First-principles data

Crystal  Space group  Functional  Electrons per atom (filled shells, At 6p)  Band centre from the valence band top (filled shells, At 6p) [eV]
AtB₁₂H₁₂Rb₃  R3̄m  r²SCAN  5.7  -0.26